formula & space group & method & result \\
\hline
SrAg2PbBr6 & R-3 & r²SCAN+rVV10 shifted to the HSE06 gap & photon energy at which the direct absorption coefficient reaches 1 μm⁻¹ 4.18 eV; calculated absorption edge offset above E$_g$ 0.17 eV; photon energy at which the direct absorption coefficient reaches 10 μm⁻¹ 4.27 eV; optical absorption coefficient for vertical transitions at a wavelength of 589 nm 0.00 per μm; ideal solar cell efficiency for a 0.5 μm thick absorber with direct absorption only 0.0 % \\
Pt3Bi5Te & P2/m & r²SCAN+rVV10 & ΔE$_f$ -0.30 eV per atom \\
AgBiSe$_2$ & P$\bar{3}$m1, trigonal & r²SCAN+rVV10 & V$_{zz}$(Ag) 1.02 ×10²¹ V/m²; asymmetry parameter of the electric field gradient at Ag 0.00; V$_{zz}$(Bi) 11.2 ×10²¹ V/m²; asymmetry parameter of the electric field gradient at Bi 0.00; magnitude of C$_Q$(Bi) 115 MHz; Bi NQR frequency ν$_{NQR}$ (highest line) 19.1 MHz \\
Ac$_2$SnO$_2$ & I4/mmm, tetragonal & r²SCAN+rVV10 & magnitude of C$_Q$(O) 0.540 MHz; O NQR frequency ν$_{NQR}$ (highest line) 0.162 MHz \\